rhombohedral CdCl2 (cadmium dichloride) (#166), atomically thin sheet, layer count 1 / HSE06@PBE / IP 8.94 eV
orthorhombic Al4GaAs5 (#44), (1 0 0) slab, 8.1 Å thick film / HSE06@PBE / IP 5.69 eV
ferroelectric sodium nitrite, (0 1 0) slab, 13.7 Å thick film / HSE06@PBE / IP 7.54 eV
α-quartz silicon(IV) oxide (#154), (0001) slab, 16.3 Å thick film / PBEsol / IP 8.38 eV; vs experimental value: SiO2 (amorphous): ionisation energy 9.4 eV
WMo3S4Se4, atomically thin sheet / PBE (remark: doubtful) / IP 5.95 eV
trigonal Ge5Si2C (#156), (11-20) slab, 7.5 Å thick film / PBE / IP 4.58 eV
rhombohedral ZnMg3S4 (#166), (11-20) slab, 5.5 Å thick film / PBEsol+D3 / IP 4.29 eV
Bi2OS2 (P4/nmm), sheet, 1 layer / r2SCAN+rVV10 / IP 5.11 eV